Calculated properties

We ran DFT (PBEsol) on CaGa₂Li₂Sc (space group P-3m1) (+4.5% biaxial strain in the (0001) plane, other dimensions held) (remark: without LO-TO splitting) and found that its ω_max(Γ) is 348 cm-1.
When O₄TeZn (space group P2/c) (+3.6% biaxial strain in the (010) plane) is calculated with MACE-MPA-0 (machine-learned potential) (remark: without LO-TO splitting), the ω_max(Γ) is 661 cm-1.
When Li₅Mg (space group P-62m) (on the lattice of MgSn5) is calculated with HSE06 hybrid DFT (remark: without LO-TO splitting), the ω_max(Γ) is 227 cm-1.
We ran DFT (PBEsol) on Ag₂BaSe₂SiTe₂ (space group C2) (remark: without LO-TO splitting) and found that its ω_max(Γ) is 403 cm-1.